First-principles data

DD-PBE0 on HSE06 geometries run on α-GaN, Mg(Ga)-Fe(Ga), charge 0, spin 2, about Cs symmetry, nucleus: Ga with 4 N at 1.94 to 1.97 Å, 3.2 Å from the atom with the most spin, mean of 2 alike finished: ⁶⁹Ga quadrupole coupling constant = 7.89 MHz, spin density integrated over the atom's Voronoi cell = 0.010 electrons
HSE06 on r²SCAN geometries run on amorphous In-Zn oxide (In:Zn = 5:1), O atom (neighbours Zn at 1.98 Å (which has 4 O), In at 2.11 Å (5 O), In at 2.22 Å (6 O), In at 2.26 Å (4 O); 2.67 Å from the defect) at an O vacancy holding one H (charge +1; as H on metal; the missing O was bonded to 4 In; nearest metals In at 2.0 Å, In at 2.4 Å, In at 2.4 Å, In at 2.9 Å and In at 3.4 Å) (remark: such values missed their lab check; a learned potential made the glass) finished: ¹⁷O quadrupole coupling constant (C_Q) = -2.63 MHz, EFG tensor asymmetry = 0.38
CCSD(T)//ωB97X-D3(BJ) run on gas-phase dissociative electron attachment e⁻ + AlMe(NMe2)2 → AlMe(NMe2) + NMe2⁻ (remark: not checked against measurements) finished: thermodynamic threshold energy at 0 K = 3.47 eV
r²SCAN+rVV10 run on α-cristobalite SiO2 (101) with silanol number α_OH = 4.9 nm⁻² (single silanols), C atom (in C7H17HfN2O2; bonded to 3 H and N; one of 2 alike) of the adsorbed product of the step O-Hf(NEtMe)3* + HCOOH → O-Hf(NEtMe)2(O2CH)* + HNEtMe (earlier: Hf(NEtMe)4 binds at O-H and loses NEtMe as HNEtMe), coverage = 0.61/nm2 (remark: the product may have lower forms) finished: C-H bond length (min) = 1.09 Å, max. C-H bond distance = 1.10 Å, bond distance R(C–N) = 1.47 Å, vertical offset Δz from the highest non-H atom of the pre-adsorption surface = 1.3 Å
HSE06 run on Ga3AlP4 (space group P-43m), F on P's site, an ordered alloy finished: transition level ε(+2/0) measured from the VBM = 1.00 eV, transition level ε(+2/0) measured down from the CBM = 1.29 eV
r2SCAN run on Al3Sc (space group Pm-3m), AuCu₃-type structure, shear strain on (001) in [110], with all other stresses allowed to relax (remark: past the first instability in r2SCAN) finished: strain perpendicular to the slip plane at a shear strain of 24.5% = 7.1 %, strain perpendicular to the slip plane at a shear strain of 28% = 8.6 %, strain perpendicular to the slip plane at a shear strain of 31.5% = 10.3 %, strain perpendicular to the slip plane at a shear strain of 35% = 12.2 %
r2SCAN run on amorphous 3:1:1 indium-gallium-zinc oxide, O atom (bonded to 2 In and 1 Zn at 1.97 to 2.20 Å), quenched sample no. 5, free of defects (remark: such values missed their lab check; a learned potential made the glass) finished: ¹⁷O quadrupole coupling constant (C_Q) = -4.14 MHz, EFG tensor asymmetry = 0.81
rev-vdW-DF2 run on reaction Co(iPr-amd)2* → Co(CH3CH(CH3)NC(CH2)NCH(CH3)CH3)(iPr-amd)* + H* on Si-terminated CoSi2(111) precovered with 6.1 H per nm², 1.49 nm² cell, iPr-amd: N,N'-diisopropylacetamidinate finished: C–H distance in the transition state, breaking bond = 1.65 Å, ν_imag of the transition state (magnitude, slab frozen) = 940 cm^-1, Bader charge on the adsorbate in the transition state (net) = -1.23 e, ZPE(TS) − ZPE(reactant state) = -0.21 eV
LAK on r²SCAN geometries run on amorphous oxide of Ga and Zn in the atomic ratio 5:1, O atom (bonded to 2 Ga and 2 Zn; to 2 Ga and 1 Zn without the defect; 2.45 Å from the defect) at interstitial H (charge -1; as a hydroxyl; nearest metals Zn at 2.5 Å, Ga at 2.5 Å, Ga at 2.5 Å, Ga at 2.6 Å and Ga at 2.8 Å) (remark: such values missed their lab check; a learned potential made the glass; metals trap two of the electrons; includes a lasting rearrangement of the glass) finished: ¹⁷O quadrupole coupling constant (C_Q) = -2.71 MHz
PBEsol ΔSCF on r²SCAN+rVV10 geometries run on a-Si2N2O terminated by NH2 (1.7 nm⁻²), OH (3.4 nm⁻²) and NH (3.4 nm⁻²), surface O atom (bonded to H and Si, and to Hf of the adsorbate; donating an H bond to O; 1.3 Å below the adsorbate-free surface's top heavy atom) beside intact adsorbed Hf(OMe)4, coverage = 0.85/nm2 (remark: its lab check passed, but had no case like this; one small patch, and a learned potential made the glass; the surface is metastable, as it has a lower form) finished: E_B(O 1s) (adsorbate-free surface E_vac = 0, calibrated to one experimental line) = 537.23 eV, O 1s chemical shift referenced to the substrate's own O 1s line = 0.88 eV
r2SCAN run on amorphous In-Ga-Zn oxide (In:Ga:Zn = 1:4:1), O atom (bonded to 3 Ga; to 3 Ga and 1 Zn without the defect; 2.40 Å from the defect) at an O vacancy (charge +2; the missing O was bonded to 3 Ga; nearest metals Ga at 1.6 Å, Ga at 2.3 Å, Ga at 3.0 Å, Ga at 3.2 Å and Ga at 3.3 Å) (remark: such values missed their lab check; a learned potential made the glass; includes a lasting rearrangement of the glass) finished: ¹⁷O quadrupole coupling constant (C_Q) = 5.95 MHz, EFG tensor asymmetry = 0.46
harmonic transition-state theory on optB88-vdW//rev-vdW-DF2 run on surface reaction Si2H6_ad → SiH3SiH2_ad + H_ad on Si-terminated MoSi2(112) (tetragonal phase) in the presence of 16.9 coadsorbed F per nm², supercell area of 1.24 nm² (remark: the same calculation in rev-vdW-DF2 missed its lab check on clean surfaces' barriers; the layer has a lower arrangement that the search missed; the surface itself rearranges; the layer rearranges into a higher form than its reference, and a lower one may exist; may include a further rebuilding of the surface) finished: decadic logarithm of the reactive sticking coefficient at 300 °C in the absence of blocking by the layer = -11.3
r2SCAN run on single NbOI2-type layer of NbOClBr placed with Cl at the top and Br at the bottom, high-symmetry nonpolar form, at the FE lattice parameters (remark: not checked against measurements) finished: energy relative to the polar phase = 51.69 meV per 8-atom cell
HSE06 run on oxygen vacancy in amorphous tin–zinc oxide (Sn:Zn atomic ratio 1:1), averaged over sites (remark: a learned potential made the glass; probably too shallow; leaves out levels buried in the valence band, so may be too shallow; some of its traps are shallow in r2SCAN, and may ionise in a larger cell) finished: occupied Kohn-Sham defect level with respect to the conduction band edge, charge 0 = -1.29 eV
RPBE on rescaled r²SCAN geometries run on RuO2 (space group P42/mnm), F hopping between interstitial positions (remark: not checked against measurements; run without spin, though r2SCAN would give the crystal moments; an unconverged hop may be higher; a lower path may have been missed) finished: [001] migration barrier ΔE_mig without zero-point vibrational energy (ZPVE) = 0.15 eV, ZPE-corrected migration barrier in the [001] direction (ZPE from r2SCAN) = 0.13 eV
HSE06 ΔSCF run on orthorhombic Hf0.5Zr0.5O2(100) on amorphous SiO2, added F atom (bonded to 1 Hf at 2.11 Å and 1 Zr at 2.16 Å with an angle of 125°; 0.7 Å into the orthorhombic Hf0.5Zr0.5O2 from the interface) at an O vacancy with added F (charge -1; 0.7 Å into the orthorhombic Hf0.5Zr0.5O2 from the interface) in a stack (remark: atoms' shifts narrowly missed their lab check; one small model of the interface; the alloy is an ordered stand-in) finished: core-level F 1s binding energy (from the valence band maximum of orthorhombic Hf0.5Zr0.5O2, calibrated to one measured line) = 681.85 eV